Computed values

Within MACE-MPA-0 (machine-learned potential), B2 PdAl (-1% uniaxial strain along [111]) is found to have a volume per atom of 14.3 Å3/atom.